When the reaction AlMe2(OiPr) → AlMe(OiPr)* + Me* (AlMe2(OiPr) = isopropoxodimethylaluminium) at a full inhibitor layer of (dimethylamino)trimethylsilane (bound by SiMe3(NMe2) → SiC5H14N* + ½ H2; 1.9 per nm²), less one molecule per cell, on clean Ru(0001) (1.57 nm² of surface per supercell) is calculated with optB88-vdW//r²SCAN+rVV10 (remark: not checked against measurements; an unconfirmed saddle), the E<sub>TS</sub> − E(separated reactants) is -2.21 eV.
When the reaction HfCp(NMe2)3 → C11H22HfN3* + H* (by C-H scission; HfCp(NMe2)3 = (cyclopentadienyl)tris(dimethylamido)hafnium) at a full inhibitor layer of acetic acid (bound by AcOH → C2H3O2* + ½ H2; 7.4 per nm²) on clean W(110) (1.48 nm² of surface per supercell) is calculated with optB88-vdW//r²SCAN+rVV10 (remark: not checked against measurements; from a constrained structure, not a true saddle; the inhibitors move aside, over an unknown barrier), the E<sub>TS</sub> − E(separated reactants) is 3.67 eV, the surface reaction barrier starting from the adsorbed state is 4.46 eV and the ΔE‡ shift of the TS level by the inhibitor (inhibited − uninhibited, best site on each) is 6.19 eV.
When the reaction Si-C + H2O → Si-OH + H-C of one molecule with one Si-C bond in Si<sub>32</sub>C<sub>16</sub>O<sub>48</sub>H<sub>32</sub> supercell representing OSG (SiCOH) with one CH<sub>2</sub> bridge per three oxygen bridges (a single 1.84 Å bond, picked for its low TS energy, between the attacked Si (bound to 2 O, 2 C) and the leaving C (bound to 2 H, 2 Si, angles to the bond 105°, 113°, 122°)) is calculated with r²SCAN on r²SCAN+rVV10 geometries (remark: barely checked against measurements; the glass is a bond-switching model; probably about 0.2 eV too low, to judge by coupled cluster on molecules), the transition state energy E<sub>TS</sub> (referenced to the free gas and pristine glass) is 1.79 eV and the E<sub>TS</sub> − E(lowest state of the molecule beside the bond) is 2.06 eV.
We ran ωB97M-V//r²SCAN+rVV10 on the reaction N-H* + Hf(NMe2)4 → N-Hf(NMe2)3* + HNMe2 (first ligand exchange) on amorphous Si3N4 with 4.3 NH2 and 4.3 NH per nm² (slab model with a 1.16 nm² lateral cell) (remark: r2SCAN+rVV10 missed its lab check on barriers; its edge-sharing tetrahedra may be unusually reactive; one patch of a glass that a learned potential made) and found that its saddle-point energy relative to the separated reactants is -0.77 eV, its energy barrier of the reverse surface reaction, from adsorbed products is 0.86 eV and its overall reaction barrier, maximum energy rise from any state to a subsequent state, including product desorption is 0.78 eV.
We ran ωB97M-V//r²SCAN+rVV10 on the reaction O-H* + Mo(cht)(CO)3 → O-Mo(CO)3(cht·H)* (Mo(cht)(CO)3 = tricarbonyl(cycloheptatriene)molybdenum) at a full inhibitor layer of (dimethylamino)trimethylsilane (bound by SiMe3(NMe2) + H* → SiC3H9* + C2H7N; 2.8 per nm²) on amorphous SiO<sub>2</sub> with 4.1 OH/nm² (1.45 nm² of surface per supercell) (remark: not checked against measurements; from a constrained structure, not a true saddle; one patch of a glass that a learned potential made; the slab has a lower form; the true top may be higher) and found that its E<sub>TS</sub> − E(separated reactants) is 1.84 eV, its surface reaction barrier starting from the adsorbed state is 2.53 eV and its ΔE‡ shift of the TS level by the inhibitor (inhibited − uninhibited, best site on each) is 1.81 eV.
We ran optB88-vdW//r²SCAN+rVV10 on the reaction [C5H4N]* + RuCp2 → C5H5* + [C5H4N]Ru(C5H5)* (RuCp2 = bis(cyclopentadienyl)ruthenium) at a full inhibitor layer of pyridine (bound by pyridine → C5H4N* + ½ H2; 4.7 per nm²) on bare Cu(111) (1.48 nm² cell) (remark: not checked against measurements; from a constrained structure, not a true saddle) and found that its E<sub>TS</sub> − E(separated reactants) is 5.60 eV and its surface reaction barrier starting from the adsorbed state is 6.31 eV.
We ran HSE06-D3(BJ)//r²SCAN+rVV10 on the reaction O-H* + Mo(NtBu)2(NMe2)2 → O-Mo(NtBu)2(NMe2)* + HNMe2 (Mo(NtBu)2(NMe2)2 = bis(tert-butylimido)bis(dimethylamido)molybdenum) at a full inhibitor layer of ethanol (bound by EtOH + OH* → C2H5O* + H2O; 5.4 per nm²) on amorphous Al<sub>2</sub>O<sub>3</sub> with 7.2 OH/nm² (1.11 nm² of surface per supercell) (remark: not checked against measurements; a surface atom is drawn up, over an unknown barrier; an unconfirmed saddle; one patch of a glass that a learned potential made; the slab has a lower form) and found that its E<sub>TS</sub> − E(separated reactants) is 2.04 eV and its ΔE‡ shift of the TS level by the inhibitor (inhibited − uninhibited, best site on each) is 3.25 eV.
We ran rev-vdW-DF2//r²SCAN+rVV10 on the reaction [C4H9O3P]H* + HfCl4 → [C4H9O3P]HfCl3* + HCl at a full inhibitor layer of butylphosphonic acid (bound by BuPO3H2 → PC4H10O3* + ½ H2; 5.9 per nm²), less one molecule per cell, on clean Mo(110) (1.54 nm² of surface per supercell) (remark: not checked against measurements; a higher saddle may lie on the way; a lower path may exist; the reference layer relaxed to a lower form) and found that its E<sub>TS</sub> − E(separated reactants) is 2.16 eV and its surface reaction barrier starting from the adsorbed state is 2.50 eV.
When the reaction [C5H4N]* + Hf(NMe2)4 → NMe2* + [C5H4N]Hf(NMe2)3* (Hf(NMe2)4 = tetrakis(dimethylamido)hafnium) at a full inhibitor layer of pyridine (bound by pyridine → C5H4N* + ½ H2; 4.5 per nm²) on bare TiN(100) (1.78 nm² cell) is calculated with rev-vdW-DF2//r²SCAN+rVV10 (remark: not checked against measurements; from a constrained structure, not a true saddle), the E<sub>TS</sub> − E(separated reactants) is 5.43 eV and the surface reaction barrier starting from the adsorbed state is 6.00 eV.
We ran rev-vdW-DF2 on r²SCAN+rVV10 geometries on the reaction Si-H + HCl → Si-Cl + H2 of one molecule with one Si-H bond in a-SiCN:H (39 at.% H, Si<sub>36</sub>N<sub>22</sub>C<sub>28</sub>H<sub>54</sub>) (at one 1.5 Å bond picked for a low product, with the attacked Si bonded to 1 H, 1 N and 2 C, and the leaving H to 1 Si) (remark: barely checked against measurements; the glass is a bond-switching model; probably about 0.2 eV too low, to judge by coupled cluster on molecules) and found that its transition state energy E<sub>TS</sub> (referenced to the free gas and pristine glass) is 0.81 eV and its E<sub>TS</sub> − E(lowest state of the molecule beside the bond) is 1.19 eV.
We ran r²SCAN+rVV10 on the reaction O-H* + Hf(NMe2)4 → O-Hf(NMe2)3* + HNMe2 (Hf(NMe2)4 = tetrakis(dimethylamido)hafnium) at a full inhibitor layer of 3-hexyne (bound by hexyne + H* → C6H11*; 2.5 per nm²) on amorphous HfO2 with 6.7 OH per nm² (1.19 nm² cell) (remark: not checked against measurements; a surface atom is drawn up, over an unknown barrier; an unconfirmed saddle; one patch of a glass that a learned potential made; the top may be a constrained point on the way into the layer) and found that its E<sub>TS</sub> − E(separated reactants) is 0.83 eV, its surface reaction barrier starting from the adsorbed state is 1.60 eV and its ΔE‡ shift of the TS level by the inhibitor (inhibited − uninhibited, best site on each) is 2.88 eV.
When the reaction O-[C5H13O2Si]* + Hf(NMe2)4 → O-Hf(NMe2)3* + [C5H13O2Si]NMe2 (Hf(NMe2)4 = tetrakis(dimethylamido)hafnium) at a full inhibitor layer of trimethoxy(propyl)silane (bound by Si(nPr)(OMe)3 + H* → SiC5H13O2* + CH4O; 2.0 per nm²), less one molecule per cell, on amorphous WO3 with 4.1 OH per nm² (a model of tungsten's native oxide) (1.46 nm² cell) is calculated with r²SCAN+rVV10 (remark: not checked against measurements; from a constrained structure, not a true saddle; one patch of a glass that a learned potential made), the E<sub>TS</sub> − E(separated reactants) is 0.17 eV and the surface reaction barrier starting from the adsorbed state is 1.25 eV.
We ran r²SCAN on r²SCAN+rVV10 geometries on the reaction Si-N + NH3 → Si-NH2 + H-N of one molecule with one Si-N bond in a-SiN:H with 20 at.% H (Si<sub>44</sub>N<sub>62</sub>H<sub>26</sub> model) (a single typical 1.71 Å bond between the attacked Si (bound to 4 N) and the leaving N (bound to 3 Si, angles to the bond 111° and 131°)) (remark: barely checked against measurements; the glass is a bond-switching model; probably about 0.2 eV too low, to judge by coupled cluster on molecules; the attacked bond doesn't fully break) and found that its transition state energy E<sub>TS</sub> (referenced to the free gas and pristine glass) is 3.65 eV and its E<sub>TS</sub> − E(lowest state of the molecule beside the bond) is 2.36 eV.